First-principles data

Crystal; Space group; System; Theory; Remark; Defect formation energy [eV]
Y₄Sc₃InN₈; #10; neutral scandium-site vacancy (site 1 of 2), 32 atoms per supercell, pure elements as reference; vdW-DF-cx; doubtful: it includes the strain energy of another functional's geometry; 10.12